orthorhombic FeY2C in Immm, orthorhombic was studied in r2SCAN+rVV10, where its stacking period per layer in the parent crystal equals 6.41 Å and its distance of closest approach between atoms of different layers equals 3.97 Å.
Cu2Ga2Se7Cl8 in C2/c was studied in r2SCAN+rVV10, where its stacking period per layer in the parent crystal equals 8.05 Å and its distance of closest approach between atoms of different layers equals 3.26 Å.
orthorhombic ScPTe in Pmmn, orthorhombic was studied in r2SCAN+rVV10, where its stacking period per layer in the parent crystal equals 10.26 Å and its distance of closest approach between atoms of different layers equals 4.13 Å.
Within r2SCAN+rVV10, tetragonal CaSbSe2F in P4/nmm, tetragonal is found to have a stacking period per layer in the parent crystal of 14.13 Å and a distance of closest approach between atoms of different layers of 3.53 Å.
Within r2SCAN+rVV10, orthorhombic aluminium oxide hydroxide in Cmc2_1, orthorhombic is found to have a stacking period per layer in the parent crystal of 5.99 Å and a distance of closest approach between atoms of different layers of 1.65 Å.
monoclinic NbTe3 in P2_1/m, monoclinic was studied in r2SCAN+rVV10, where its stacking period per layer in the parent crystal equals 9.98 Å and its distance of closest approach between atoms of different layers equals 4.05 Å.
Within r2SCAN+rVV10, orthorhombic caustic soda in Cmcm, orthorhombic is found to have a stacking period per layer in the parent crystal of 5.42 Å and a distance of closest approach between atoms of different layers of 1.90 Å.
monoclinic tantalum(IV) selenide in C2/m, monoclinic was studied in r2SCAN+rVV10, where its stacking period per layer in the parent crystal equals 6.27 Å and its distance of closest approach between atoms of different layers equals 3.51 Å.
rhombohedral PtSrBaGe in R3m, rhombohedral was studied in r2SCAN+rVV10, where its stacking period per layer in the parent crystal equals 8.41 Å and its distance of closest approach between atoms of different layers equals 5.03 Å.
Within r2SCAN+rVV10, monoclinic NbCoTe2 in P2_1/c, monoclinic is found to have a stacking period per layer in the parent crystal of 7.35 Å and a distance of closest approach between atoms of different layers of 3.86 Å.
AgTe5 in Cmcm was studied in r2SCAN+rVV10, where its stacking period per layer in the parent crystal equals 6.73 Å and its distance of closest approach between atoms of different layers equals 3.27 Å.
monoclinic SnGaS3 in P2_1, monoclinic was studied in r2SCAN+rVV10, where its stacking period per layer in the parent crystal equals 9.79 Å and its distance of closest approach between atoms of different layers equals 3.70 Å.